Computed values

crystal	symmetry	theory	result
Tl3RhF7	P1, No. 1	r²SCAN+rVV10	electron m* at 6° relative to [101] 2.8 m₀; electron effective mass at 7° from the normal to the ac plane 19 m₀; electron m* at 15° relative to [10−1] 42 m₀
MnP4O12	C2/c	r²SCAN+U	electron mass parallel to the c-axis 1.9 m₀; me*[010] 2.3 m₀
C13H6O4S5	Cm, No. 8	r²SCAN+rVV10	electron effective mass me* at 5° from a 2.9 m₀; me*[010] 6.3 m₀; conduction-band effective mass at 5° from the normal to the (001) plane 6.6 m₀
RbCdBr3	Pnma	r²SCAN+rVV10	me*[010] 0.30 m₀; electron mass parallel to the c-axis 0.38 m₀; me* along a 0.41 m₀